DFT results

amorphous-phase Zr$_2$Al$_2$O$_7$, reaction Zr-O + NH3 → Zr-NH2 + H-O of one molecule with one Zr-O bond, at a typical 2.17 Å Zr–O bond (attacked Zr with CN = 8 to O, leaving O bound to 1 Al + 2 Zr, angles 97° and 112° to the bond), initial state with the molecule next to it | r2SCAN+rVV10 (remark: a learned potential made the glass; other bonds change too) | d(Zr–O) between the attacked and leaving atoms 2.14 Å | distance between the attacked Zr and the N of the molecule 4.52 Å | internuclear distance r from the transferred H to the N of the attacking molecule 1.03 Å | distance between the leaving O and the transferred H 1.84 Å